| Compound | Space group | Case | Method | Remark | E_f [eV] |
|---|---|---|---|---|---|
| tetragonal NbPtRh2 | P4/mmm, no. 123 | neutral Pt vacancy, vs. pure elements, 32 atoms/cell | PET-OMat-S (machine-learned potential) | - | 3.00 |
| cubic BiTi6Zn | Pm-3, no. 200 | neutral antisite Zn on the Bi sublattice, vs. pure elements, 32 atoms/cell | PET-OMat-S (machine-learned potential) | - | -0.20 |
| trigonal IO6PbSc | P312, no. 149 | neutral F interstitial, vs. pure elements, 27 atoms/cell | HSE06 hybrid DFT | doubtful: it includes the strain energy of another functional's geometry | -0.34 |
| tetragonal AuGa4Pd3Sr2 | P-4m2, no. 115 | neutral Sr vacancy, vs. pure elements, 30 atoms/cell | DFT (PBEsol) | - | 3.31 |
| tetragonal AlGe3Ni4Sr2 | P-4m2, no. 115 | neutral Ge vacancy (4-fold site), vs. pure elements, 30 atoms/cell | DFT (PBEsol) | - | 2.84 |
| trigonal Hf2PtS6 | P-3m1, no. 164 | neutral antisite Hf on the Pt sublattice, vs. pure elements, 36 atoms/cell | rVV10 | - | -2.84 |
| tetragonal CoFeSb2Ti2 | I-42d, no. 122 | neutral Ti vacancy, vs. pure elements, 24 atoms/cell | r2SCAN meta-GGA | doubtful | 2.76 |
| tetragonal B2BaIrRh | I-4m2, no. 119 | neutral H interstitial, vs. pure elements, 25 atoms/cell | PET-MAD-S 1.6 (machine-learned potential) | - | -0.62 |